First-principles data

We ran LC-ωPBE-D3(BJ)/SMD//B3LYP-D4 on the aqueous cleavage of the P-O bond of PO(OH)2-OPO(OH)2 (a cluster model of phosphosilicate glass) by HF2⁻ (3 further explicit waters, etchant at 1 mol/L, associative path) (remark: this method missed its lab check) and found that its per-bond log10 TST rate (rate in s⁻¹) for 1 M etchant at T = 25 °C is -3.3.

When La-site Hf paired with an O self-interstitial (Hf_La–O_i) in hexagonal La2O3 (space group #164) (energetically preferred configuration in each charge state) is calculated with HSEsol (remark: the supercell may bias an open shell's anisotropy; not checked against measurements), the minimum principal component of the elastic dipole tensor, charge state +2, Fermi level at the valence band maximum (positive for expansion) is -1.2 eV, the intermediate principal double-force moment of the defect (elastic dipole, positive = expansive), charge +2, Fermi level at the top of the valence band is 4.0 eV and the most positive principal value of the elastic dipole tensor for charge state +2, Fermi level pinned at the VBM (positive for an expansive defect) is 10.5 eV.

We ran DFT-r2SCAN on O-site C paired with Hf-site Sn (CO–SnHf) in m-HfO2 (energetically preferred configuration in each charge state) (remark: its two charges lie on unlike sites or axes; not checked against measurements) and found that its trap level Et − Ev (2+/2-) is 2.14 eV, its pressure coefficient of the (+2/-2) charge transition level with respect to the valence band edge is 9 meV/GPa and its d(EC − ET)/dp, +2/-2 level is -4 meV/GPa.

We ran r2SCAN ΔSCF on HSE06 geometries on a Si atom (bonded to 2 O at 1.64 to 1.65 Å, 1 N at 1.70 Å and 1 Si at 2.38 Å; 1.5 Å from the defect's centre; 0.4 Å into the amorphous SiO2 from the interface) at an O vacancy (charge -1; spin moment 1 μB; 0.4 Å into the amorphous SiO2 from the interface) in a stack of layer of SiO2 on top of Si3N4 (remark: atoms' shifts narrowly missed their lab check; one small model of the interface; the mean of any spin-split line; the carrier is trapped on other atoms nearby; the frozen core made Si's shifts 12% too large in test molecules) and found that its change in the same atom's Si 2p binding energy on introducing the defect is -1.52 eV.

When C on Si's site with added H near the interface of SiO2 on the polar faces of 4H-SiC (3.8 Å into the 4H-SiC from interface 2, the C face, (000-1), of 4H-SiC against SiO2) is calculated with DFT-HSE06 (remark: one site in one model; not checked against measurements), the energy gained by moving H from an interstitial site 7.0 Å into 4H-SiC to the bound site, EF at the conduction-band edge of 4H-SiC is 1.09 eV.

When interstitial I diffusion in NTa (space group #189) (in its equilibrium configuration I kicks out a host N atom and occupies its site) is calculated with PBEsol on rescaled r2SCAN geometries (remark: not checked against measurements; the small cell strains the interstitial, raising its energy; the small cell strains the saddle, raising its energy; a lower path may have been missed), the diffusion barrier along [001] without ZPE correction is 3.71 eV and the diffusion barrier along [001] with r2SCAN zero-point correction is 3.70 eV.

When the etch step (*O)3Si(OH) + HF(g) + NH3(g) → (*O)3SiF + H2O(g) + NH3(g) (HF replacing OH, with NH3 as the proton's relay) on amorphous SiO2 surface bearing 1.4 free OH groups per square nanometer (surface Si with pre-reaction bonds to O of 1.62, 1.63, 1.65 and 1.66 Å, of which the 1.62 Å one breaks, lateral cell area 1.45 nm²) is calculated with HSE06-D3(BJ)//r2SCAN+rVV10 (remark: r2SCAN+rVV10 missed its lab check on barriers; a lower path may exist; one patch of a glass that a learned potential made; one site of one small amorphous model; the surface is metastable, as it has a lower form), the activation barrier relative to the adsorbed reactants is 0.76 eV, the ΔETS vs. isolated reactants is -0.67 eV, the reverse barrier from an intermediate is 0.44 eV and the ΔE_overall (maximum of later-state minus earlier-state energy, incl. desorption) is 1.07 eV.

We ran ωB97X-D3(BJ) on Ta(CH3)3Cl2 + SiHCl → Ta(SiHCl2)(CH3)3Cl (insertion, gas phase) and found that its ΔSr(T = 298 K, P = 1 bar) is -168.3 J/(mol K) and its vibrational zero-point term in ΔrH is 11.0 kJ/mol.

When an H atom (neighbours Ga at 1.62 Å (which has 3 O), Ga at 1.79 Å (4 O); nearest O at 2.60 and 2.60 Å) at an O vacancy holding one H (charge -1; as H on metal; the missing O was bonded to 1 In and 3 Ga; nearest metals Ga at 1.4 Å, Ga at 2.0 Å, Ga at 2.3 Å, In at 3.1 Å and Ga at 3.3 Å) in a-InGaO (In:Ga = 1:2) is calculated with HSE06 on r2SCAN geometries (remark: such values missed their lab check, which had only other elements; a learned potential made the glass; metals trap two of the electrons, and in HSE06 such forms are almost never as stable as charge +1), the C_Q(²H) is 0.097 MHz and the electric field gradient asymmetry parameter is 0.11.

When the band of the Si-O stretch of O bonded to two Al and Si (one mode per cell) at the reacting site before the step O-H* + O-SiMe2(NMe2)* → (O)2SiMe2* + HNMe2 (earlier: SiMe2(NMe2)2 binds at O-H and loses NMe2 as HNMe2) on hydroxyl-covered (0001) face of alpha-Al2O3 with 15.3 bridged OH groups/nm² (supercell cross-section 1.4 nm²) is calculated with rev-vdW-DF2 (remark: such values missed their lab check in r2SCAN+rVV10), the harmonic vibrational wavenumber ν̃ is 887 cm^-1.

We ran RPBE on rescaled rev-vdW-DF2 geometries on Ag substituting for one Si atom 4.5 Å below the Si-terminated (10-11) surface of MoSi2 in its hexagonal form (remark: the same calculation in rev-vdW-DF2 missed its lab check on pure metals) and found that its formation energy of substitutional Ag on the Si site (referenced to the elemental solids) is 2.59 eV.

We ran rev-vdW-DF2 on RhCl(CO)2(ads) on (Al,Rh)-terminated RhAl(110) with C2H5(ads) already present at 4.0 nm⁻² (cell cross-section 1.01 nm^2) and found that its net Bader charge of the adsorbate is -1.12 e, its work-function difference between the surface with and without the adsorbate is 0.33 eV and its highest unscaled harmonic adsorbate frequency ω_max is 2008 cm^-1.

We ran ωB97M-V/SMD//B3LYP-D4 on H3PO4-assisted hydrolysis of the Si–O bond in Si(OH)2F-OH in water (explicit solvation by 3 further H2O, 1 mol dm⁻³ etchant, by an associative mechanism) (remark: this method missed its lab check) and found that its ΔE_elec of the reactant complex vs. separated reactants is -49.4 kJ/mol, its ΔE_elec of TS1 (Si-O formation) vs. separated reactants is -29.7 kJ/mol, its electronic energy ΔE of the first intermediate (an adduct) with the separated reactants as zero is -35.4 kJ/mol, its electronic energy change from the isolated reactants to transition state 2 (2 transfers of hydrogen) is -10.9 kJ/mol, its electronic energy change on forming the second intermediate (an adduct) from the isolated reactants is -16.0 kJ/mol and its third-step (H transfer) transition-state electronic energy relative to the reactants at infinite separation is -18.6 kJ/mol.

When the reaction SiHCl3* → SiHCl2* + Cl* on Ni/Si-terminated NiSi(111) precovered with 1.9 (EtCp) per nm² (1.54 nm² cell) is calculated with harmonic transition-state theory on r2SCAN+rVV10//rev-vdW-DF2 (remark: the same calculation in rev-vdW-DF2 missed its lab check on clean surfaces' barriers; the layer rearranges into a higher form than its reference, and a lower one may exist), the log10 of the forward rate constant in s⁻¹ at 200 °C is 0.8, the log10 of the forward rate constant in s⁻¹ at 300 °C is 2.8, the log10 of the forward rate constant in s⁻¹ at 400 °C is 4.2, the log10 of the site-normalized backward rate constant in s⁻¹ at unit coverages, 300 °C is -11.3 and the log10(reaction probability per collision from the gas) at 300 °C, site blocking by the layer ignored is -8.8.

When TaAl3 (space group I4/mmm) (D022 structure, under a constant hydrostatic tension of 2 GPa, in tension along [001], other stresses relaxed, stress and strain counted from the hydrostatic state) is calculated with DFT-PBEsol (remark: not checked against measurements; in r2SCAN an instability sets in before the peak), the ideal tensile strength σ_ideal at the first Cauchy stress maximum is 29.3 GPa and the engineering tensile strain at peak stress is 25 %.

When the P63mc phase of ZnO incorporating 1.2×10²¹ Re atoms per cm³ in place of 2.78% of its Zn atoms (periodic array of neutral dopants, at the undoped r2SCAN lattice, fourth-lowest competing form, site symmetry 3m) is calculated with DFT-r2SCAN (remark: not checked against measurements), the relative energy versus the ground-state form with site point symmetry 1 is 0.34 eV, the mean NN distance dNN of Re is 2.107 Å, the shortest distance from Re to an atom in its first coordination shell is 2.089 Å, the longest Re nearest-neighbor bond length is 2.131 Å, the displacement of the Re atom from its ideal lattice site is 0.31 Å and the magnetic moment per dopant atom is 4.08 Bohr magnetons.

We ran DFT-r2SCAN on an In atom (neighbours O at 1.98, 2.05 and 2.06 Å; nearest metal Ga at 3.29 Å; 2.38 Å from the defect) at an O vacancy (charge +2; the missing O was bonded to 2 In and 2 Zn; nearest metals In at 2.4 Å, In at 2.4 Å, Zn at 2.6 Å, Zn at 3.4 Å and Zn at 3.5 Å) in amorphous InGaZnO_x (In/Ga/Zn molar ratio 2/1/3) (remark: such values missed their lab check, which had only other elements; a learned potential made the glass) and found that its ¹¹⁵In nuclear quadrupole coupling constant (C_Q) is 638 MHz and its electric field gradient asymmetry parameter is 0.43.

We ran r2SCAN+rVV10//rev-vdW-DF2 on the reaction SiH2Cl2* → SiHCl2* + H* on Co/Si-terminated CoSi(100) precovered with 0.6 iPr-dad per nm² (1.56 nm² cell, iPr-dad: 1,4-diisopropyl-1,4-diazabutadiene) (remark: the same calculation in rev-vdW-DF2 missed its lab check on clean surfaces' barriers; the slab's lower magnetic state isn't used) and found that its activation energy of the reverse reaction from the separately adsorbed products is 0.59 eV and its saddle-point energy with respect to the gaseous reactant is -1.80 eV.

When Al-site B paired with Al-site Y (BAl–YAl) in wurtzite AlN (space group #186) (charge +1, spin 1/2, about Cs symmetry, nucleus: B with 3 N at 1.46 to 1.53 Å, part of the defect, 2.82 Å from the atom with the most spin) is calculated with r2SCAN on HSE06 geometries, the CQ(¹¹B) is 3.54 MHz and the N↑ − N↓ in the atom's Voronoi cell is -0.002 electrons.

We ran HSE06 ΔSCF on r2SCAN geometries on an O atom (of a hydroxyl; neighbours Ga at 1.89 Å (which has 4 O), Ga at 2.03 Å (6 O); H at 0.974 Å; 0.97 Å from the defect) at interstitial H (charge +1; as a hydroxyl; nearest metals Ga at 2.3 Å, Ga at 2.5 Å, Ga at 2.5 Å, Ga at 2.7 Å and Ga at 3.2 Å) in a-InGaO (In:Ga = 1:5) (remark: a learned potential made the glass; without the cell's charged background, about 0.2 eV higher per unit of positive charge) and found that its ΔBE(O 1s) relative to the O mean in the defect-free film is 1.52 eV.

We ran rev-vdW-DF2 on IrCl(CO)3 adsorbed on Al/Ir-terminated IrAl(110) precovered with 5.9 Cl per nm² (1.02 nm² cell) (remark: this method missed its lab check on clean surfaces; the layer rearranges into a higher form than its reference, and a lower one may exist; an adsorbed state may be short-lived; it may split as it lands) and found that its change in adsorbate binding energy from the clean surface (positive = weakened, negative = strengthened) is 0.89 eV.

When a Cd substitutional (CdGe) in Ge-I (at the measured lattice, charge -1, spin 1/2, about Cs symmetry, nucleus: Ge with 3 Ge at 2.42 to 2.43 Å and 1 Cd at 2.51 Å, 4.15 Å from the atom with the most spin) is calculated with PBEsol on HSE06 geometries (remark: probably depends on the cell's size; sensitive to the k-mesh), the N↑ − N↓ in the atom's Voronoi cell is 0.006 electrons.

We ran PBE0-D3(BJ)/SMD//B3LYP-D4 on NH4⁺-assisted cleavage by F⁻ of the Si–Ge bond in a SiH(GeH3)(OH)-GeH3 cluster representing SiGe in water (extra explicit H2O: 3, etchant: 1 mol/L, preassociated, mechanism: associative) (remark: this method missed its lab check) and found that its free energy of the pre-reaction complex with respect to the isolated reactants at 25 °C is 13.0 kJ/mol, its Gibbs free energy at 25 °C of adduct intermediate Int1 referenced to the infinitely separated reactants is 36.7 kJ/mol, its free energy of the second transition state (Si–Ge bond breaking) relative to the isolated reactants at 25 °C is 51.5 kJ/mol, its ΔG of the second intermediate vs. separated reactants (bond broken, new group bound to the center, 25 °C) is 36.4 kJ/mol, its Gibbs free energy change at 25 °C from the isolated reactants to the third transition state (transfer of hydrogen) is 34.1 kJ/mol and its ΔG of the product complex vs. separated reactants (25 °C) is -43.4 kJ/mol.

We ran DFT-r2SCAN on an In atom (bonded to 6 O at 2.11 to 2.51 Å) in a-InZnO (In:Zn = 2:1) (quenched structure 7, no defects) (remark: such values missed their lab check, which had only other elements; a learned potential made the glass; the sign means little, as η is near 1) and found that its ¹¹⁵In nuclear quadrupole coupling constant (C_Q) is 150 MHz and its electric field gradient asymmetry parameter is 0.91.